1. IrAgF5 (C2/c): r²SCAN distance to the next valence band of its spin 0.15 eV
2. Cr3RhIr4 (I4/mmm): r²SCAN calculated band gap 0.00 eV
3. Pt5GeSb (P4/mmm): r²SCAN reflectance (450 nm) 64 %, reflectance (550 nm) 61 %, reflectance (633 nm) 61 %, reflectance (650 nm) 61 %
4. Mn2Rb3I2Br5 (I4/mmm): r2SCAN+U+rVV10 formation energy -1.55 eV/atom